With r²SCAN, we obtain for ScAgGe in P-62m an elastic constant (C11) of 180 GPa, an elastic constant (C12) of 59.3 GPa, an elastic constant (C13) of 69.5 GPa, an elastic constant (C33) of 167 GPa and an elastic constant (C44) of 66.3 GPa.

With r²SCAN, we obtain for TiAgZn4 in P6/mmm an elastic constant (C11) of 206 GPa, an elastic constant (C12) of 78.5 GPa, an elastic constant (C13) of 50.3 GPa, an elastic constant (C33) of 163 GPa and an elastic constant (C44) of 31.9 GPa.

With r²SCAN, we obtain for Ba5Bi2O10 in Cc an elastic constant (C46) of 1.6 GPa.

With r²SCAN, we obtain for Sr3Ge2N2 in P21/m an elastic constant (C11) of 102 GPa, an elastic constant (C12) of 26.1 GPa, an elastic constant (C13) of 32.8 GPa, an elastic constant (C22) of 109 GPa, an elastic constant (C23) of 25.2 GPa and an elastic constant (C33) of 118 GPa.